Computed values

* Sr$_2$ZrTiO$_6$ [P4/mcc]: RPBE+U (remark: doubtful: it includes the strain energy of another functional's geometry) ΔE vs. I4/m order 9.998 meV atom⁻¹
* Sr$_2$HfSnO$_6$ [P4/mbm]: DFT (LDA) (remark: doubtful: it includes the strain energy of another functional's geometry) ΔE vs. I4/m order 7.702 meV atom⁻¹
* Sr$_2$TiSnO$_6$ [P4/mcc]: revPBE (remark: doubtful: it includes the strain energy of another functional's geometry) ΔE vs. I4/m order 7.423 meV atom⁻¹
* Sr2MgWO6 [P4/mbm]: DFT (PBE) (remark: doubtful) ΔE vs. I4/m order 186.8 meV atom⁻¹